Calculated properties

isolated neutral La–Re diatomic system, lowest electronic state found, relative to the separate atoms by scalar-relativistic CCSD(T) (remark: not checked against measurements; less sure, as one determinant describes the pair poorly) -> energy relative to the separated atoms at R = 1 Å 316.3 eV